First-principles data

MoF6 adsorbed on Si0.5Ge0.5(100) with Si-OH and Ge-H on every dimer, zigzagging between the two sides of the row (slab cell with a surface area of 1.22 nm²) was studied in r2SCAN+rVV10 (remark: an electron probably moves on adsorption; one random arrangement of the alloy), where its minimum F(molecule)–H(surface) distance equals 1.75 Å and its maximum adsorption-induced Mo–F bond stretching in the molecule equals 6 %.
Within r2SCAN+rVV10, MoF6 adsorbed on NH-terminated TiN(111) (a full NH monolayer on the sites of the next N layer) (slab cell with a surface area of 0.93 nm²) (remark: crowded by its periodic images; the adsorbed molecule is an ion) is found to have a minimum F(molecule)–H(surface) distance of 2.14 Å, a maximum adsorption-induced Mo–F bond stretching in the molecule of 6 % and a net Bader charge on the adsorbed molecule of -0.92 e.